First-principles data

According to scalar-relativistic r2SCAN, the Al–Ta pair (neutral atoms, isolated) (lowest electronic state identified) has a highest occupied orbital energy (0.6 Å apart) of -5.04 eV, a highest occupied orbital energy (0.7 Å apart) of -4.60 eV, a highest occupied orbital energy (0.8 Å apart) of -4.38 eV, a highest occupied orbital energy (0.9 Å apart) of -3.77 eV, a highest occupied orbital energy (1 Å apart) of -3.69 eV and a highest occupied orbital energy (1.1 Å apart) of -3.91 eV.
According to r2SCAN on r2SCAN+rVV10 geometries, an O atom (in C4H15HfN2O3Si; bonded to H and Hf; one of 2 alike) of the adsorbed product of the step Hf-O-H* + SiH(NMe2)3 → Hf-O-SiH(NMe2)2* + HNMe2 (earlier: HfCl4 binds at O-H and loses Cl as HCl, then H2O replaces the grafted group's Cl with OH, releasing HCl (three times)) on (101) surface of α-cristobalite SiO2 with a single-silanol density of 4.9 nm⁻² (adsorbed at a surface density of 0.61 × 10¹⁴ per cm²) (remark: the product may have lower forms) has a Bader charge of O (ground state) of -1.30 e, a Bader charge of O (with the core hole, counting its charge) of -0.80 e and an adsorbate's gain of Bader electrons with the core hole (which overstates the charge transfer) of 0.14.
At the RPBE level, hexagonal gallium nitride (GaN) [P6_3mc, hexagonal] (wurtzite-type, sheared along [-1-123] on (11-22) with the remaining stresses relaxed to zero) shows a true shear stress (at 21% shear strain) of 17.6 GPa, a true shear stress (at 24.5% shear strain) of 18.6 GPa, a true shear stress (at 28% shear strain) of 18.8 GPa and a true shear stress (at 31.5% shear strain) of 18.1 GPa.
According to optB88-vdW//rev-vdW-DF2, PF3 adsorbed on Rh(211) (remark: the same calculation in rev-vdW-DF2 missed its lab check) has an adsorption energy (negative if bound) of -1.85 eV and a formation energy (against HF(g), PH3(g) and H2(g)) of -3.39 eV.
At the r2SCAN+rVV10 level, the reaction Al (adatom) + Ga (top layer) → Al (top layer) + Ga (adatom) (incorporation of an adatom) on bare GaN(11-20) surface (A = 1.14 nm² per surface cell) (remark: includes a rearrangement of the surface) shows a Bader charge of the Al atom (as an adatom) of 0.90 e and a Bader charge of the Al atom (in the top layer) of 2.44 e.
At the DFT-PBEsol level, B2 AlPd [Pm-3m, cubic] (crystal structure from r2SCAN) shows a ballistic conductance per area (across the (001) plane) of 0.911 ×10¹⁵ S/m², a ballistic conductance per area (across the (110) plane) of 0.928 ×10¹⁵ S/m² and a ballistic conductance per area (across the (111) plane) of 0.961 ×10¹⁵ S/m².
According to ωB97M-V//ωB97X-D3(BJ), gaseous WO2Br2 (name: dibromodioxotungsten) has a change in the cation's energy on relaxing from the neutral's geometry of -0.27 eV and a change in the anion's energy on relaxing from the neutral's geometry of -0.56 eV.
According to CCSD(T)//ωB97X-D3(BJ), the gas-phase dissociation GaCl2(NSi2H6) → GaCl2 + NSi2H6 (remark: not checked against measurements) has a bond dissociation energy at 0 K of 4.11 eV.